DFT results

## MgBeF<sub>4</sub> in I-4
HSE06 results
ΔE<sub>f</sub>: -3.49 eV/atom

## Ba<sub>3</sub>MnO<sub>4</sub> in R-3c
r2SCAN+rVV10 results
ΔE<sub>f</sub>: -2.59 eV/atom